DFT results

ZrCp2Cl2 adsorbed on Al-terminated D023-ZrAl3(110) | rev-vdW-DF2 | smallest bond length between Cl of the adsorbate and Al of the surface: 2.45 Å | longest Zr-C bond length in the adsorbate: 2.54 Å | maximum C-C bond length within the adsorbate: 1.43 Å | longest Zr-Cl bond length in the adsorbate: 2.54 Å